compound & symmetry & case & theory & remark & CBM effective mass [m₀] \\
\hline
SnHfO$_3$ & No. 148 & under biaxial strain of -1.5% in the (0001) plane & optB88-vdW & - & 0.93 \\
ZrPtS$_4$ & No. 12 & under uniaxial strain of +1.6% in the [001] direction & rVV10 & - & 0.39 \\
ordered PbZr$_{0.5}$Ti$_{0.5}$O$_3$ & No. 123 & - & revPBE & doubtful & 0.78 \\
Li$_7$Mn$_4$IrO$_{12}$ & No. 5 & - & r2SCAN & - & 2.40 \\
Mo2Se3Te & P-6m2 & P3m1 order with 15% unlike pairs & LDA & doubtful: the gap is so narrow that the bands may be inverted & 0.65 \\
InGaAlP$_3$ & No. 20 & - & PBEsol & doubtful & 0.44 \\
SrTiN$_2$ & No. 129 & - & r2SCAN & doubtful & 0.29 \\
Li$_2$CaGeO$_4$ (lithium calcium germanate) & No. 121 & under biaxial strain of -1% in the (001) plane & PW91 & - & 0.48 \\
HfSiC2 & Cm & - & TPSS & doubtful & 0.74 \\
NaLaHf$_2$O$_6$ & No. 123 & - & PBEsol & doubtful & 0.50 \\
PbSrTi$_2$O$_6$ & No. 38 & lattice parameters set to BaSrTi$_2$O$_6$ values & PBEsol & - & 0.74 \\
zircon-type ZrSiO$_4$ & - & - & WC & doubtful & 4.69 \\
InI (indium monoiodide) & - & nanosheet, biaxial in-plane strain ε = +1.6% & PBEsol & - & 0.22 \\
MgSe (magnesium selenide) & No. 186 & lattice parameters set to MgS values & LAK & - & 0.41 \\
CaZn2P2 & P-3m1 & -2% biaxial strain in the (0001) plane & PBEsol+D3(BJ) & doubtful & 0.34 \\
Pb$_2$BiNbO$_6$ & No. 25 & under 4 GPa pressure & mBJ & - & 1.55 \\
KMgYN2 & P-4m2 & at 4 GPa & revPBE+SOC & - & 0.35 \\
ordered GaSe$_{0.25}$S$_{0.75}$ & - & nanosheet, uniaxial strain ε$_{yy}$ = +1.6%, y in-plane and ⊥ shortest lattice vector & r2SCAN+D3(BJ) & - & 0.21 \\
Hf2Si3C5 & R3m & +3% biaxial strain in the (0001) plane & SCAN & - & 0.72 \\
ordered Sn$_{0.25}$Ge$_{0.25}$Si$_{0.5}$O$_2$ & No. 5 & under uniaxial strain of -2% in the [100] direction & PBE & - & 0.61 \\
ZrSi$_5$N$_8$ & No. 82 & under biaxial strain of -1.5% in the (001) plane & LDA & doubtful & 0.98 \\
K2SbNbO6 & Fm-3m & - & r2SCAN & - & 0.34 \\
Mg$_3$H$_4$O$_5$ & No. 164 & under uniaxial strain of +2.4% in the [1-100] direction & PBE+D3(BJ) & - & 0.42 \\
ordered In$_{0.5}$Al$_{0.5}$P & No. 160 & uniaxial ε_[11-20] = +2.4%, ε$_⊥$ = 0 & r2SCAN & - & 0.38 \\